Computed values

* Li6Zn5O8 (F222): HSE06 calculated bandgap 3.70 eV
* GaAs: HSE06 calculated bandgap 1.36 eV; vs measured: band gap 1.43 eV (zincblende)